HISS gives an O vacancy defect near the interface of an amorphous Al2O3 film with a β-Ga2O3(-201) substrate (5.0 Å into the amorphous Al2O3 from interface 1, at a site bonded to 3 Al, Fermi level at the VBM of β-Ga2O3, against O2 molecules) (remark: one site in one model; a lower structure may be missing; not checked against measurements) an E^f (q = +2) of -3.87 eV.